At the HSEsol level, BeSe in P42/mnm shows a net magnetic moment μ of 0.0 μB per atom.

At the r2SCAN level, GdCo4B4 in P4_2/n, #86 shows an enthalpy of formation of -0.4 eV atom⁻¹.